Simulation summary

With PET-OMAD-S (machine-learned potential), we obtain for Mg₂HgP₂ (P3m1) a bulk modulus B0 of 63 GPa.

Calculations on ordered Rb₀.₂Cs₀.₄K₀.₄F (C2/m) with PET-MAD-S 1.6 (machine-learned potential) yield a bulk modulus B0 of 28 GPa.

Calculations on Li₂TlInI₄ (P2/m) with MACE-MPA-0 (machine-learned potential) yield a bulk modulus B0 of 16 GPa.

With MACE-MPA-0 (machine-learned potential), we obtain for WRuAl₂ (I4/mmm) a bulk modulus B0 of 204 GPa.